Q: What does r2SCANh give for K2Mo2O7 in P-1?
A: The high-frequency dielectric constant is 3.04.

Q: What does B3LYP give for orthorhombic GdAlO3?
A: The high-frequency dielectric constant is 3.88.

Q: What does r2SCAN+rVV10 with independent particles and r2SCAN+rVV10's gap give for rock-salt SrSe in Fm-3m (based on the r²SCAN-rVV10 crystal structure)?
A: The high-frequency dielectric constant is 5.00.
In experiments on SrSe (Fm-3m), the electronic permittivity is 4.8 (rock-salt).

Q: What does r2SCAN give for layered perovskite Nd2Ti2O7 (based on the r²SCAN-rVV10 crystal structure)?
A: The high-frequency dielectric constant is 5.11.

Task: estimate the r2SCANh result for KTA (KTiO(AsO4)).
Answer: high-frequency dielectric constant 3.30

Q: What does r2SCAN give for BaZnP2O7 in P-1 (based on the r²SCAN-rVV10 crystal structure)?
A: The high-frequency dielectric constant is 2.88.

Q: What does r2SCAN give for trigonal Se (r2SCAN-D4 optimized structure)?
A: The high-frequency dielectric constant is 9.76.
In experiments on it, the electronic permittivity is 6.6 (in the basal plane, crystalline, infrared).

Q: What does r2SCAN0 give for fersmite (CaNb2O6)?
A: The high-frequency dielectric constant is 3.93.